Calculated properties

Formula & Symmetry & Case & Theory & Remark & Result \\
\hline
SrCa₇Ni₄ & P1, #1 & - & DFT (r2SCAN) & - & average distance from Sr to its 3 nearest neighbors 3.045 Å \\
La₃IrO₇ & Cmcm, #63 & - & HISS & - & largest local spin magnetic moment μ_spin 1.125 Bohr magnetons \\
MgYbGa₄ & P-6m2, #187 & calcium-on-ytterbium substitution, substitution level 1/6 & HSEsol & doubtful & N(E) within ~0.4 eV of E_F 0.162 states/eV per atom \\
Mg₃Ag₂Ga₄Al₂ & P-3m1, #164 & (0001) facet, film thickness 12.2 Å & DFT (r2SCAN) & - & WF 4.15 eV \\
ScAl₂B₃N₆ & P31m, #157 & - & vdW-DF3-opt2 & - & ΔH_f -1.03 eV per atom \\
Sr₃Ca₃Sn₁₀ & C2, #5 & - & hybrid DFT (HSE06) & - & atomic volume 30.2 Å3/atom \\
MgNi5Te6 & P-31m & - & hybrid DFT (HSE06) & - & calculated band gap 0.00 eV \\
Na₂TlAs & P2₁/m, #11 & (010) facet, film thickness 9.1 Å & hybrid DFT (HSE06) & - & average distance from each atom to its closest neighbor 2.910 Å; slab thickness between the outermost nuclei 6.956 Å; shortest interatomic distance 2.834 Å \\
GeSi₃ & P3m1, #156 & tin-on-silicon substitution (site 3 of 6), substitution level 1/24 & AM05 & doubtful: it includes the strain energy of another functional's geometry & energy of substitution 0.55 eV \\
K2B2S7 & P-1 & - & hybrid DFT (HSE06) & - & calculated largest E_g near the Fermi energy 3.761 eV; calculated ε(lowest unoccupied) − ε(highest occupied) 3.761 eV \\
Ca₃Au₈Sn₃ & P-1, #2 & neutral antisite tin on the calcium sublattice (next to 12 Au and 4 Sn), 28 atoms per supercell & vdW-DF2 & - & N(E) within ~0.4 eV of E_F 0.399 states/eV per atom \\
HgP₂ & P-3m1, #164 & - & rVV10 & - & unit-cell edge length a 3.327 Å; unit-cell parameter c 7.538 Å \\
SnSi₁₃ & I-4m2, #119 & neutral vacancy on the silicon sublattice (site 3 of 7), Sn-rich limit, 28-atom supercell & hybrid DFT (HSE06) & doubtful: it includes the strain energy of another functional's geometry & formation enthalpy 3.75 eV \\
Rb₂PdSe₂ & Immm, #71 & (100) facet, film thickness 7.6 Å & DFT-PBEsol & - & calculated band gap 0.31 eV \\
double perovskite Ca₂CoTeO₆ & - & (010) facet, film thickness 8.4 Å & DFT-PBEsol & - & ionization energy 5.01 eV \\
Y3Pd2Zn & P-3m1 & neutral Y vacancy (next to 7 Pd, 6 Y and 1 Zn), 36-atom cell & DFT-PBEsol & - & N(E) within ~0.4 eV of E_F 0.682 states/eV per atom \\
In₇As₅Sb₂ & Cm, #8 & neutral vacancy on the antimony sublattice (site 1 of 2), 42-atom cell, μ_i = μ_i(pure element) & DFT (r2SCAN) & doubtful & formation enthalpy 1.93 eV \\
Mg5Bi & - & (10-10) film, about 8 Å thick ({11-20} on the underlying hexagonal axes), with Al for the outermost Mg & DFT-PBEsol & doubtful & N(E) within ~0.2 eV of E_F 0.337 states/eV per atom \\
CsMnBr3 & P63/mmc & (10-10) surface, 13.1 Å film & hybrid DFT (HSE06) & not the ground state & ionization energy 5.88 eV \\
orthorhombic lanthanum yttrium oxide & Pnma, #62 & barium-on-yttrium substitution, 12.5% Ba substitution & SCAN+rVV10 & - & total spin magnetic moment of the cell 0.999 Bohr magnetons; largest local spin magnetic moment μ_spin 0.548 Bohr magnetons \\
Al₄Zr₂C₅ & R-3m, #166 & fluorine-on-carbon substitution (next to 3 Al and 3 Zr), substitution level 1/20 & DFT-PBEsol & - & N(E) within ~0.4 eV of E_F 0.158 states/eV per atom \\
Sc₇SnGeTe₂ & Cm, #8 & - & PET-OMat-S (machine-learned potential) & - & arithmetic mean of the Voigt and Reuss shear moduli 33.09 GPa; Young's modulus (Voigt–Reuss–Hill average) 85.60 GPa; highest zone-center phonon frequency of the computed cell 260.5 cm^-1; mixing energy relative to Sc₇Ge₂Te₂ and Sc₇Sn₂Te₂ in the Imm2 structure 1.815 meV per atom; Hill-averaged Poisson ratio 0.293; longitudinal acoustic velocity (polycrystalline average) 4.807 km/s \\
BiMoN₃ & C2/c, #15 & - & DFT (LDA) & doubtful: it includes the strain energy of another functional's geometry & ΔH_f -0.29 eV per atom \\
Ti₃Cu₄Si₂ & P-62m, #189 & (10-10) facet, film thickness 20.9 Å & DFT-PBEsol & - & N(E) within ~0.2 eV of E_F 0.557 states/eV per atom \\